H-terminated Si(111) with one H per top-layer Si atom, etch step (*Si)3SiF + HF(g) → (*Si)2SiF2 + *SiH (HF breaking the Si-Si back bond), 1.15 nm² cell / r2SCAN+rVV10 (remark: not checked against measurements) / energy of adsorption before the reaction step (negative if bound): -0.29 eV / reaction energy with the separated reactants as the zero of energy: -0.65 eV